{"formula": "paratellurite (tellurium dioxide)", "xc": "r²SCAN+rVV10", "calculated band gap [eV]": 3.43, "lab value": "optical gap = 3.5 eV"}
{"formula": "CsCu2In9", "sg": "P6/mmm", "xc": "r²SCAN+rVV10", "bulk modulus [GPa]": 42}
{"formula": "TlCaCl3", "sg": "Cmcm", "xc": "HSE", "calculated least direct gap [eV]": 5.24}
{"formula": "La4N3F (010) surface", "sg": "Cmmm", "xc": "r²SCAN+rVV10", "surface energy [J/m²]": 0.92}